compound, space group, method, result
Cs2PoBr2Cl4, I4/mmm, r2SCAN+rVV10, m_n* parallel to the (001) plane 0.69 m_e; effective mass of electrons along the crystallographic c axis 0.42 m_e
Hf2TaAl, "P4/mmm, #123", r²SCAN, shortest Hf–Ta distance 2.93 angstrom; shortest Hf–Al distance 2.95 angstrom
KPb2InBr6, "R3, #146", r2SCAN shifted to the HSE06 gap+SOC, "static refractive index n(0) 2.15; clamped-ion dielectric permittivity ε(∞) 4.62; refractive index n (λ = 589 nm) 2.36; static electronic birefringence 0.053; birefringence value (Δn) at λ = 589 nm 0.081; E_onset (direct absorption, α = 1/μm) 2.29 eV"
Y2Ru2Ge2C, "C2/m, #12", r²SCAN, stiffness matrix element C11 235 GPa; stiffness matrix element C12 84.8 GPa; stiffness matrix element C13 56.4 GPa; stiffness matrix element C22 222 GPa; stiffness matrix element C23 107 GPa; stiffness matrix element C33 195 GPa